First-principles data

With PBE, we obtain for CsLaCdN2 (space group Cmc21) an average electron effective mass of 0.27 m_e.

Calculations on SrPbTi2O6 (space group No. 121) with RPBE (remark: doubtful) yield an average electron effective mass of 0.64 m_e.

Calculations on GaVC2 (space group R3m) with PBEsol (remark: doubtful) yield an average electron effective mass of 0.63 m_e.

Calculations on TiBr2Cl2 (space group No. 3) with PBE+D3(BJ) (remark: doubtful) yield an average electron effective mass of 2.83 m_e.

Calculations on Zn3STe2 (space group I-4m2) with LDA yield an average electron effective mass of 0.11 m_e.

Calculations on In2AlGaO6 (space group No. 146) with PBEsol yield an average electron effective mass of 0.22 m_e.

With PBE+D3(BJ), we obtain for Cs2SiAsP (space group No. 46) an average electron effective mass of 0.54 m_e.

With PBEsol, we obtain for Al4GaB7N12 (space group No. 156) an average electron effective mass of 0.44 m_e.

Calculations on a free-standing 2D crystal of MoSTe with PBE yield an average electron effective mass of 0.67 m_e.

Calculations on antiperovskite Na3OCl with PW91 yield an average electron effective mass of 0.36 m_e.

Calculations on Hf4S4Te3Se (space group No. 1) with r²SCAN+D3(BJ) (remark: doubtful: the gap is so narrow that the bands may be inverted) yield an average electron effective mass of 0.53 m_e.

Calculations on ordered In0.75Al0.25Se (space group No. 156) with PBE+D3(BJ) yield an average electron effective mass of 0.11 m_e.